Cs<sub>2</sub>Cu<sub>2</sub>GeS<sub>6</sub>Ti (C2) / r2SCAN+rVV10 / net spin moment: 0.00 μB per atom
CoScCrO4 (Imma) / DFT (r2SCAN) / modulus of rigidity: 74 GPa / Young modulus: 195 GPa
Ba<sub>3</sub>OPb (Imma) / r2SCAN+rVV10 / density ρ: 6.50 g/cm3 / formation energy ΔE<sub>cp</sub> relative to the most competing phases: -67 meV per atom / cohesive energy (E<sub>coh</sub>): 4.17 eV atom⁻¹ / electronic DOS g(E<sub>F</sub>): 0.02 per eV per atom
GaN<sub>3</sub>Zr<sub>3</sub> (Pbcm) / DFT (r2SCAN) / net spin moment: 0.00 μB per atom
B<sub>18</sub>Ti<sub>8</sub>V (P6/mmm) / DFT (r2SCAN) / modulus of rigidity: 266 GPa / Young modulus: 597 GPa
NiAs-type nickel bismuthide (20-21) (P6<sub>3</sub>/mmc), non-spin-polarized / DFT (r2SCAN) / surface energy γ: 0.64 J m⁻²
ZrTa2C2 (R-3m), (01-15) surface / DFT (r2SCAN) / surface energy γ: 2.23 J m⁻²
F<sub>4</sub>RbV (P-62m) / r2SCAN+U / maximum local moment m<sub>max</sub>: 1.48 μB / saturation magnetic polarisation J<sub>s</sub>: 0.00 T / energetic preference for ferromagnetism over the lowest-lying alternative ordering: -20 meV per magnetic atom
cobalt monogermanide (Pnma) / DFT (r2SCAN) / maximum local moment m<sub>max</sub>: 1.03 μB / saturation magnetic polarisation J<sub>s</sub>: 0.00 T / energetic preference for ferromagnetism over the lowest-lying alternative ordering: -55.2 meV per magnetic atom
SmCuO2 (R-3m) / DD-r2SCANH (remark: 4f levels left out) / energy by which the lowest direct gap exceeds the band gap with the DD-r2SCANH functional: 0.09 eV
AlGa<sub>3</sub>O<sub>6</sub> (Pna2<sub>1</sub>) / r2SCAN+rVV10 / hole DOS mass: 9.11 m_0 / minimum interband spacing to the next-higher band over near-edge electron states: 2.11 eV / heaviest principal electron mass: 0.32 m_0 / splitting between the lowest and next conduction bands at the conduction band minimum: 2.36 eV / hole effective mass in the lightest direction: 1.95 m_0 / hole effective mass in the heaviest direction: 19.41 m_0
HoO<sub>4</sub>Pa (I4<sub>1</sub>/amd) / DFT (r2SCAN) / density ρ: 10.01 g/cm3 / formation energy ΔE<sub>cp</sub> relative to the most competing phases: -161 meV per atom